La3CrWO6S3 (space group P63/m, No. 176) by r2SCAN -> nearest neighbours (W–O) 1.93 Å, nearest neighbours (Cr–S) 2.39 Å, nearest neighbours (La–O) 2.44 Å
Fe3Co (space group Cmcm, No. 63), (001) surface, Fe3Co-terminated, with Fe3Co beneath by r2SCAN -> tensile surface stress averaged over directions 2.2 N/m